amorphous InGaZnO4 of low density (5.53 g/cm³), Zn atom (neighbours O at 1.92, 1.92, 1.92 and 2.27 Å; nearest metal Ga at 3.09 Å; 2.8 Å from the defect) at interstitial H (charge +1; as a hydroxyl; nearest metals In at 2.6 Å, In at 2.6 Å, Zn at 2.8 Å, Ga at 3.0 Å and Ga at 3.0 Å) by r2SCAN (remark: such values missed their lab check; a learned potential made the glass) -> quadrupole coupling C_Q of ⁶⁷Zn 32.4 MHz, field-gradient asymmetry η 0.19